First-principles data

cubic potassium metaniobate, +1% uniaxial strain along [001]
functional: HSE06+BSE
median ħω of optical transitions: 5.234 eV

CdGeMg2O4 (space group Pmm2), on the lattice of CdSnMg2O4
functional: r²SCAN+rVV10
median ħω of optical transitions: 5.059 eV

orthorhombic ordered Sr₂Ta₀.₅Nb₀.₅NO₃ (space group Amm2)
functional: DFT (PBEsol)
median ħω of optical transitions: 5.662 eV

orthorhombic BeMg₂SeTe₂ (space group Imm2), -2.4% biaxial strain in the (010) plane
functional: DFT (r2SCAN)
median ħω of optical transitions: 5.859 eV
strain energy per atom: 8.136 meV/atom
⟨σ∥⟩ (tension positive): -1.984 GPa

As4Se2S3 (space group C2/c)
functional: rev-vdW-DF2
median ħω of optical transitions: 3.082 eV

rhombohedral F₃O₃SeTl₃ (space group R3m)
functional: AK13
median ħω of optical transitions: 7.923 eV

trigonal HfS₃Se₅Sn₃ (space group P3m1), -1% biaxial strain in the (0001) plane
functional: r²SCAN+rVV10
median ħω of optical transitions: 4.971 eV
strain energy per atom: 2.451 meV/atom
⟨σ∥⟩ (tension positive): -1.543 GPa

rhombohedral carbon dioxide (CO₂) (space group R3̄m), at 1 GPa
functional: r²SCAN+D3(BJ)
median ħω of optical transitions: 10.07 eV

zinc-blende MgSe (space group F-43m), -1.5% biaxial strain in the (001) plane
functional: mTASK
median ħω of optical transitions: 9.378 eV

trigonal Al₃As₅In₃Sb (space group P3m1), on the lattice of In3Al3P5Sb
functional: DFT (r2SCAN)
median ħω of optical transitions: 4.513 eV

monoclinic Al₂Mg₃P₄ (space group C2/c), at 1.5 GPa
functional: DFT (PBEsol)
median ħω of optical transitions: 4.221 eV

orthorhombic ordered Mg₀.₅Cd₀.₅Te (space group Amm2), +3% uniaxial strain along [010]
functional: DFT (PBEsol)
median ħω of optical transitions: 4.389 eV
strain energy per atom: 2.022 meV/atom
uniaxial tensile stress (negative in compression): 0.679 GPa

orthorhombic lutetium sesquisulfide (Lu₂S₃) (space group Pnma), on the lattice of Sb2S3
functional: rev-vdW-DF2
median ħω of optical transitions: 4.931 eV

cubic Pb₃Te₄Zn (space group P4̄3m)
functional: DFT (r2SCAN)
median ħω of optical transitions: 3.567 eV

rhombohedral AuO₂Rh (space group R3̄m), +3.6% shear strain between [1-100] and [0001]
functional: SCAN0
median ħω of optical transitions: 6.051 eV

tetragonal Ge₃SeTe₂ (space group I4/mmm)
functional: DFT (LDA)
median ħω of optical transitions: 1.244 eV

monoclinic Ga₃SbSe₂Te₄ (space group Pm)
functional: Hartree-Fock
median ħω of optical transitions: 8.799 eV

wolframite-type magnesium molybdate
functional: TPSS
median ħω of optical transitions: 5.436 eV

ScAl3N4 (space group Amm2), Amm2 order
functional: DFT (PBEsol)
median ħω of optical transitions: 6.907 eV

rhombohedral HfI₂O (space group R3m), at 0.5 GPa
functional: r²SCAN+D3(BJ)
median ħω of optical transitions: 5.359 eV

LuSc3O6 (space group R-3)
functional: DFT (PBEsol)
median ħω of optical transitions: 7.819 eV

orthorhombic ordered Zn₀.₅Cd₀.₅S₀.₅Se₀.₂₅Te₀.₂₅ (space group Ama2)
functional: PBE0
median ħω of optical transitions: 6.847 eV

orthorhombic Ga₂MgN₄Sn (space group Amm2)
functional: MS1
median ħω of optical transitions: 6.353 eV

orthorhombic elemental nitrogen (N) (space group Immm), at 3 GPa
functional: r²SCAN+D3(BJ)
median ħω of optical transitions: 11.21 eV